Computed values

* one Cu atom on free-standing nanoporous graphene with a H-terminated one-ring pore (6 C atoms removed, 6 rim atoms each bonded to one H): HSE06+rVV10 on r2SCAN+rVV10 geometries (remark: the same calculation in r2SCAN+rVV10 missed its lab check) adsorption energy at the most stable site, relative to the isolated atom (positive = bound) 0.56 eV, energy at the global minimum site vs. adatom on the pristine sheet -0.31 eV
* V_O near the a-Al<sub>2</sub>O<sub>3</sub>/a-InGa<sub>3</sub>Zn<sub>2</sub>O<sub>8</sub> interface, 1.2 Å into the amorphous Al2O3 from interface 1, total charge 0, reaction: the O vacancy + H2 → 2 H on its cations: HISS (remark: one path at one site in one model; not checked against measurements) barrier for the forward reaction 0.53 eV
* HfO2 [Pca21], Al on Hf's site, charge +1, spin 1, about C1 symmetry, nucleus: O with 3 Hf at 2.04 to 2.12 Å, 2.65 Å from the atom with the most spin: DFT-HSE06 (remark: a lower, rearranged state exists; the electron may be partly the host's own) p-projected spin magnetization within the atom's PAW sphere 0.028 electrons
* HCOOH* + I* → HCOO* + HI* step on the (321) surface of Mo: RPBE//rev-vdW-DF2 (remark: not checked against measurements) ΔE<sub>r</sub> (each adsorbed species calculated separately) 0.98 eV
* bulk SnF4 [I4/mmm], etch reaction SnF4(s) + 2 Hacac(g) → SnF2(acac)2(g) + 2 HF(g): r2SCAN+rVV10 net reaction energy per atom removed 1.08 eV
* two-atom system of uncharged Mo and Ba in free space, lowest electronic state found, relative to the separate atoms: scalar-relativistic PBE0 (remark: not checked against measurements) pair potential V(r) at r = 1.4 Å 49.96 eV, pair potential V(r) at r = 1.5 Å 32.00 eV, pair potential V(r) at r = 1.6 Å 20.13 eV, pair potential V(r) at r = 1.8 Å 7.286 eV, pair potential V(r) at r = 2 Å 2.213 eV, pair potential V(r) at r = 2.2 Å 0.696 eV
* an isolated pair of neutral O and Pb atoms, lowest electronic state found, head-on collision, by centre-of-mass energy: scalar-relativistic MP2 (remark: not checked against measurements; lacks spin-orbit coupling, which matters here) classical turning point at 1 eV 1.480 Å, classical turning point at 3 eV 1.439 Å, classical turning point at 10 eV 1.339 Å, classical turning point at 30 eV 1.183 Å, classical turning point at 100 eV 0.950 Å
* damiaoite (PtIn<sub>2</sub>), (111) top surface, current along [10-1], single crystal with fully diffuse surfaces: r2SCAN + a Boltzmann size-effect model (remark: not checked against measurements; its bulk resistivity comes from a calculation that missed its lab check) square-wire resistivity at 295 K and 5 nm linewidth 26.4 μΩ-cm, square-wire resistivity at 295 K and 10 nm linewidth 15.8 μΩ-cm, square-wire resistivity at 295 K and 20 nm linewidth 10.5 μΩ-cm
* silanol-terminated alpha-cristobalite SiO<sub>2</sub> (101) surface, 4.9 OH nm⁻², all single silanols, etch step (*O)3Si(OH) + HF(g) + MeOH(g) → (*O)3SiF + CH3OH(g) + H2O(g) (HF replacing OH, with MeOH as the proton's relay), 1.63 nm² cell: transition-state theory on rev-vdW-DF2//r2SCAN+rVV10 (remark: r2SCAN+rVV10 missed its lab check on barriers; the products lie above the transition state) log10 of the kinetic constant in s⁻¹ for the adsorbed molecule passing over the barrier at 25 °C -2.9, log10 of the kinetic constant in s⁻¹ for the adsorbed molecule passing over the barrier at 250 °C 3.3, log10 of the kinetic constant in s⁻¹ for the adsorbed molecule passing over the barrier at 600 °C 6.6
* two-atom system of uncharged Kr and I in free space, lowest electronic state found, relative to the separate atoms: scalar-relativistic ωB97M-V (remark: not checked against measurements) pair potential V(r) at r = 2.2 Å 4.130 eV, pair potential V(r) at r = 2.4 Å 2.058 eV, pair potential V(r) at r = 2.6 Å 0.983 eV, pair potential V(r) at r = 2.8 Å 0.439 eV, pair potential V(r) at r = 3 Å 0.170 eV, pair potential V(r) at r = 3.25 Å 0.024 eV
* Si(110):H with one Si–H bond per top-layer atom, reaction BuSH → SBu* + H* (by S-H scission, opening one of the surface's Si-Si bonds; BuSH = butanethiol), 1.25 nm² cell, gas at 10 Pa: transition-state theory on rev-vdW-DF2//r2SCAN+rVV10 (remark: this method missed its lab check on sticking probabilities; the product can fall back, so it assumes a further step that takes 1 s) log10(r<sub>net</sub> / s⁻¹) per site at 150 °C, competing reactions neglected -15.7, log10(r<sub>net</sub> / s⁻¹) per site at 250 °C, competing reactions neglected -12.8, log10(r<sub>net</sub> / s⁻¹) per site at 350 °C, competing reactions neglected -11.7, log10(r<sub>net</sub> / s⁻¹) per site at 450 °C, competing reactions neglected -11.8
* AlCl/Rh(211), 1.07 nm² cell: optB88-vdW//rev-vdW-DF2 (remark: not checked against measurements; at best metastable in rev-vdW-DF2) average binding energy per adsorbate at 5.6 per nm², with negative meaning bound -3.76 eV, average binding energy per adsorbate at 14.1 per nm², with negative meaning bound -2.91 eV
* amorphous In-Ga-Zn oxide (In:Ga:Zn = 5:1:6), O atom (bonded to 1 In and 3 Zn; 3.71 Å from the defect) at an O vacancy (charge 0; the missing O was bonded to 3 In; nearest metals In at 1.3 Å, In at 2.2 Å, In at 3.0 Å, Zn at 3.3 Å and In at 3.3 Å): DFT-r2SCAN (remark: such values missed their lab check; a learned potential made the glass; includes a lasting rearrangement of the glass) ¹⁷O C_Q -1.35 MHz, quadrupole asymmetry parameter η 0.78
* near-interface Si dangling bond with two O and one Si back-bonds at SiO<sub>2</sub> on Si(110), 1.4 Å into the amorphous SiO2 from interface 1: DFT-HSE06 (remark: one site in one model; this method missed its lab check) vertical CTL (+1 → 0) referenced to the Si VBM 1.26 eV, Franck-Condon relaxation energy in charge state 0 after the vertical transition from +1 0.64 eV, vertical CTL (0 → +1) referenced to the Si VBM -0.10 eV, Franck-Condon relaxation energy in charge state +1 after the vertical transition from 0 0.71 eV, ΔQ between the relaxed geometries of charge states +1 and 0 3.5 amu^½ Å
* an O vacancy near the interface of amorphous HfO2 on amorphous In3GaZn2O8, 2.8 Å into the amorphous In3GaZn2O8 from interface 2, total charge +1, reaction: H in the O vacancy → the vacancy + H on a nearby anion: HISS (remark: one path at one site in one model; the products have a lower arrangement; not checked against measurements) reverse barrier 1.05 eV
* reactant-side complex (gas-phase insertion, SiH<sub>2</sub>I<sub>2</sub> + SiH<sub>2</sub> → SiH<sub>3</sub>SiHI<sub>2</sub>), singlet: ωB97X-D3(BJ) Si–H separation for the bond that undergoes scission in the reaction 1.47 Å, silicon-hydrogen bond order from Mayer analysis for the bond that the reaction breaks 0.94, Si–Si distance (bond formed in the reaction) 3.02 Å, Si–Si Mayer bond order (bond formed in the reaction) 0.24, Si-H bond distance (bond that forms during the reaction) 3.12 Å, silicon-hydrogen bond order from Mayer analysis for the bond that the reaction forms 0.00
* InGaZnO<sub>4</sub> (amorphous, bare surface), surface Ga atom (bonded to 4 O, and to Cl of the adsorbate; 2.1 Å below the adsorbate-free surface's top heavy atom) beside intact adsorbed HfCl4, coverage 0.86 per nm²: r2SCAN ΔSCF on r2SCAN+rVV10 geometries (remark: its lab check passed, but had no case like this; one small patch, and a learned potential made the glass; its calibration, in a metal, may not carry over) Ga 2p3/2 BE (vs. E<sub>vac</sub> of the adsorbate-free surface, one-point calibration to experiment) 1123.59 eV
* beta-MoSi<sub>2</sub> [P6<sub>2</sub>22, #180], Mg at an interstitial site: DFT-HSE06 (remark: an unsure finite-size correction; a charge may not be stable; a lower state may be missing; this method missed its lab check) trap level E<sub>t</sub> − E<sub>v</sub> (2+/+) 0.16 eV, trap depth E<sub>c</sub> − E<sub>t</sub> (2+/+) 0.38 eV
* protonolysis reaction RuOF<sub>4</sub>(g) + N<sub>2</sub>H<sub>4</sub>(g) → RuO(NH<sub>2</sub>NH)F<sub>3</sub>(g) + HF(g): ωB97M-V//ωB97X-D3(BJ) (remark: this method missed its lab check on transition metals' reaction enthalpies) Δ<sub>r</sub>H(298 K) -124.8 kJ/mol, Gibbs free energy of the products relative to the reactants at 100 °C and 1 bar -120.2 kJ/mol, Gibbs free energy of the products relative to the reactants at 200 °C and 1 bar -119.2 kJ/mol, Gibbs free energy of the products relative to the reactants at 300 °C and 1 bar -118.5 kJ/mol, Gibbs free energy of the products relative to the reactants at 400 °C and 1 bar -118.0 kJ/mol
* bare Ru(0001), reaction SiMe2(nBu)(NMe2) → SiMe2(nBu)* + NMe2* (SiMe2(nBu)(NMe2) = butyl(dimethylamino)dimethylsilane), 1.01 nm² cell, gas at 10 Pa: transition-state theory on rev-vdW-DF2//r2SCAN+rVV10 (remark: this method missed its lab check on sticking probabilities; a lower path may exist; crowded by its periodic images; with estimated vibrations) common logarithm of the forward reaction rate coefficient (per second, from the adsorbed state) at 250 °C 2.7
* gas-phase dissociation SiEt(OMe)2 → Si(OMe)2 + C2H5: ωB97M-V//ωB97X-D3(BJ) (remark: not checked against measurements) dissociation energy at 0 K 1.37 eV
* amorphous ZrO<sub>2</sub> film with TiN(001) top and bottom electrodes and 5.2 × 10¹⁴ cm⁻² of extra oxygen, model's 21 Ti atoms bonded to five N and one O in the electrode in a stack: PBEsol on r2SCAN geometries (remark: atoms' shifts narrowly missed their lab check; one small model of the interface) mean initial-state Ti 2p binding energy shift relative to the electrode-interior average 0.55 eV, lowest initial-state Ti 2p chemical shift referenced to the mean peak position inside the electrode 0.24 eV, maximum Ti 2p initial-state CLS with respect to the average line position in the electrode interior 0.82 eV
* Si–Ge bond scission in Si(GeH<sub>3</sub>)(OH)<sub>2</sub>-GeH<sub>3</sub>, a molecular model of SiGe, via acidic hydrolysis with H<sub>3</sub>O⁺ in water, 3 further explicit waters, etchant at 1 mol/L, direct path with no adduct: ωB97M-V/SMD//B3LYP-D4 (remark: this method missed its lab check; in ωB97M-V/SMD it lies below a neighboring minimum, so is no barrier from that side; probably too high, as the hydronium must stay beside the bond) ΔG‡ of TS2 (2 H transfers) measured from the separated reactants at 25 °C 103.7 kJ/mol
* reaction Al(CH3CH(CH2)CH3)(Me-amd)* → Al(CH3CH(CH2)CH3)* + Me-amd* on Al-terminated θ-CuAl2(001), Me-amd: N,N'-dimethylacetamidinate: RPBE//rev-vdW-DF2 (remark: the saddle has no imaginary mode on a rigid slab; DFT didn't follow the whole path) transition-state energy relative to the adsorbed reactant 0.74 eV
* single Ir adatom at a B-type step on Ir(111) with Ti in every other edge site: transition-state theory on r2SCAN+rVV10 (remark: this method missed its lab check on barriers; the adatom is metastable, as it's lower once it enters or rearranges the surface; the program warned about an electronic state; the added element's arrangement is assumed; the prefactor is assumed, and may be tenfold off; only a scale, as the barrier is under 3 kT) k<sub>ex</sub>,down per path (T = 250 °C) 3e+11 s⁻¹, k<sub>ex</sub>,down per path (T = 400 °C) 4.9e+11 s⁻¹
* reaction NH* + O* → OH* + N* on Al/Co-terminated CoAl(110): RPBE//rev-vdW-DF2 (remark: not checked against measurements) ΔE<sub>r</sub> (each adsorbed species calculated separately) 0.59 eV
* single N-for-O substitution in an amorphous oxide with cation composition In:Ga:Zn = 10:1:1, at an O site originally bonded to Zn at 2.03 Å, In at 2.13 Å, In at 2.16 Å, In at 2.37 Å: HSE06 (relaxed in HSE06) (remark: a learned potential made the glass; not checked against measurements, and a related check on crystals missed; the RPA puts such levels lower in energy; one site in one model; includes a lasting rearrangement of the glass) trap depth E<sub>c</sub> − E<sub>t</sub> (+/-) 0.49 eV
* amorphous WO<sub>3</sub> with 4.1 OH/nm² (model of the native oxide on W), reaction O-[C5H13O2Si]* + Hf(NMe2)4 → O-Hf(NMe2)3* + [C5H13O2Si]NMe2 (Hf(NMe2)4 = tetrakis(dimethylamido)hafnium) at a full inhibitor layer of trimethoxy(propyl)silane (bound by Si(nPr)(OMe)3 + H* → SiC5H13O2* + CH4O; 2.0 per nm²), less one molecule per cell,, 1.46 nm² cell, gas at 10 Pa: transition-state theory on rev-vdW-DF2//r2SCAN+rVV10 (remark: not checked against measurements; from a constrained structure, not a true saddle; one patch of a glass that a learned potential made; the separated products may be too high; with estimated vibrations) log10(r<sub>net</sub> / s⁻¹) per site at 150 °C, competing reactions neglected -16.0, log10(r<sub>net</sub> / s⁻¹) per site at 250 °C, competing reactions neglected -14.1, log10(r<sub>net</sub> / s⁻¹) per site at 350 °C, competing reactions neglected -12.7
* Os [P6<sub>3</sub>/mmc, #194], I1 stacking fault on (0001): DFT-r2SCAN (remark: not checked against measurements) planar fault energy 426 mJ/m², unrelaxed fault energy 487 mJ/m²
* Si3Ge (P-4m2) with B on 6.25% of the Ge sites (7.5×10²⁰ cm⁻³), ordered alloy, periodic array of neutral dopants, at the undoped r2SCAN lattice, no spin-orbit coupling: HSE06 on r2SCAN geometries (remark: not checked against measurements) doped-to-undoped band velocity ratio at the Fermi surface, corrected for supercell band folding 1.01, unfolded spectral weight at the Fermi level 98 %, B character of the band at the Fermi surface 1.8 %, wavefunction weight of the undoped band on the replaced atom at k<sub>F</sub> 2.1 %
* cleavage of the RhCl2–H bond in gas-phase RhHCl2: CCSD(T)//ωB97X-D3(BJ) (remark: not checked against measurements; a ground state's spin is unsure) dissociation energy at 0 K 2.38 eV
* 4H-SiC [P63mc], Zn on Si's site, 4H polytype, charge -1, spin 1/2, on the hexagonal site of Si, about Cs symmetry, nucleus: C with 4 Si at 1.89 to 1.90 Å, 2.93 Å from the atom with the most spin, mean of 2 alike: DFT-HSE06 ¹³C hyperfine tensor eigenvalue with the smallest absolute value 5.02 MHz, intermediate-magnitude principal value of the ¹³C hyperfine tensor 5.29 MHz, principal ¹³C hyperfine coupling constant of largest magnitude 23.3 MHz, core-polarization contribution to the ¹³C isotropic hyperfine coupling constant -6.64 MHz